DFT results

compound & space group & case & method & remark & result & expt. \\
\hline
rutile-type SiO₂ & - & (001) facet, 6.7 Å thick & PBE & - & ionization potential 6.80 eV & SiO2 (amorphous): ionisation energy = 9.4 eV \\
ordered MoS₁.₅Se₀.₅ & P2₁/m, monoclinic & point defect P_S (site 3 of 3), P doping level: 8.33% & r2SCAN+D3(BJ) & - & lattice parameter a 5.567 Å; unit-cell parameter b 3.217 Å; c-axis length 12.33 Å; mean dopant–neighbour distance over the 3 closest atoms 2.405 Å; volume change per atom -0.812 % & - \\
CuTe & Fm-3m, cubic & (110) facet, 7.6 Å thick & LDA & - & DOS near EF (about ±0.2 eV) 0.624 states/eV per atom & - \\
PdPt₂Ni₁₂ & C2/m, monoclinic & - & MACE-MPA-0 (machine-learned potential) & - & volume 12.1 A^3/atom & - \\
RuNiAl₂ & P4/mmm, tetragonal & (110) facet, 4.2 Å thick & PBE & - & work function Φ 4.75 eV & - \\
LaAlSi & I4₁md, tetragonal & point defect Ge_Si, substituted fraction x = 1/10 & PBEsol & - & lattice parameter a 4.278 Å; c-axis length 14.61 Å; mean dopant–neighbour distance over the 3 closest atoms 2.475 Å; volume change per atom 0.245 % & - \\
PdSe2 & Pa-3 & (110) surface, 4.5 Å film & PBEsol & - & EA 5.00 eV & PdSe2 (Pbca): electron affinity = 4.35 eV (nanostructure, 10.5 nm thick nanosheet) \\
Sn2SiGe3 & P3m1 & In substituting for Sn (next to 4 Ge), 1 in 8 & PBE & - & DOS near EF (about ±0.4 eV) 0.137 states/eV per atom & - \\
Pb3Ge8Si3 & Cm & - & PET-OMat-S (machine-learned potential) & - & bulk modulus B 48 GPa & - \\
InGaAlAs₃ & P3m1, trigonal & (11-20) facet, 6.2 Å thick & LDA & - & theoretical lowest direct bandgap 0.567 eV & - \\
Na₂CdSiO₄ & C222₁, orthorhombic & point defect In_Si, substituted fraction x = 1/4 & r2SCAN & - & total spin magnetic moment of the cell 1.001 μB; maximum atom-resolved spin moment 0.202 μB & - \\
TiTaGe₂Si₂ & C2, monoclinic & (100) facet, 8.5 Å thick & PBE & - & DOS near EF (about ±0.2 eV) 0.582 states/eV per atom & - \\
BaNbO₃ & P6₃/mmc, hexagonal & neutral point defect v_Ba (site 1 of 2), 30 atoms/cell & LDA & - & average outward relaxation of the first-neighbor shell around the defect 0.039 Å; maximum displacement of a host atom from its unrelaxed position 0.160 Å & - \\
ordered Hf₀.₅Zr₀.₅N & P-6m2, hexagonal & - & PBE & - & lattice parameter a 3.171 Å; c-axis length 5.470 Å & - \\
α-Al₂O₃ & R-3c, rhombohedral & (0001) facet, 4.3 Å thick & r2SCAN+D4 & - & EA 1.75 eV & Al2O3 (amorphous): electron affinity = 3 eV \\
TiGe₃O₈ & P3m1, trigonal & - & MACE-MPA-0 (machine-learned potential) & doubtful: the cell and its end members may not have kept one structure & energy of mixing ΔE_mix (reference states: TiO₂ and GeO₂, both in space group P63/mmc) -15.38 meV per atom & - \\
BaZnAsF & P4/nmm & neutral Ba vacancy, 32-atom cell, from the pure elements & RPBE & doubtful: it includes the strain energy of another functional's geometry & E_f 4.53 eV & - \\
In₂Al₂AsP₂Sb & Pm, monoclinic & - & PET-OMAD-S (machine-learned potential) & - & volume 25.5 A^3/atom & - \\
HfMoN2 & P-6m2 & - & PBEsol & - & bulk modulus B 312 GPa & - \\
MgCdZnO₃ & P-3m1, trigonal & neutral point defect v_Mg, supercell size: 48 atoms, reference: pure elements & SevenNet-l3i5 (machine-learned potential) & - & E_f 6.75 eV & - \\
In₂Ga₆P₆SbAs & P1, triclinic & - & MACE-MPA-0 (machine-learned potential) & - & formation energy per atom -0.33 eV per atom & - \\
Bi₂InSbS₆ & Cm, monoclinic & - & r2SCAN+D3(BJ) & - & volume 24.7 A^3/atom & - \\
L10 NiFe & P4/mmm & - & LDA & - & formation energy per atom -0.05 eV per atom & - \\
K₂Au₃ & Immm, orthorhombic & - & PBE & doubtful: it includes the strain energy of another functional's geometry & formation energy per atom -0.31 eV per atom & - \\
CuPt-ordered In₀.₅Ga₀.₅As & R3m, rhombohedral & point defect Zn_In, substituted fraction x = 1/7 & PBEsol & - & substitutional energy 0.31 eV & - \\
FePtNi₂ & P-6m2, hexagonal & - & SevenNet-l3i5 (machine-learned potential) & - & lowest ω_opt(Γ) (< 0 if imaginary) 74.29 1/cm & - \\
TiMoN & I4₁md, tetragonal & (110) facet, 7.4 Å thick & PBEsol & - & E_surf 2.97 J/m² & - \\
Sn3Ge4Si5 & P3m1 & Ga substituting for Sn (next to 3 Si and 1 Sn), 11.1% Ga & PBE & - & theoretical occupied-unoccupied gap 0.000 eV & - \\
Cs2PdHgI5Cl & Fmm2 & - & revTPSS & doubtful: it includes the strain energy of another functional's geometry & energy of mixing ΔE_mix (reference states: Cs₂PdHgCl₆ and Cs₂PdHgI₆, both in space group I4/mmm) 3.923 meV per atom & - \\
YN & - & (001) film, about 12 Å thick, with Lu for the outermost Y & PBE & doubtful: so small a gap may close between the k-points & theoretical band gap 0.06 eV & - \\
beta-NaAlO₂ & - & (010) facet, 7.1 Å thick & PBEsol & - & EA 2.79 eV & - \\
FeSi-type RuSi & P213 & Ni substituting for Ru, 1 in 32 & PBEsol & doubtful: it includes the strain energy of another functional's geometry & substitutional energy 0.37 eV & - \\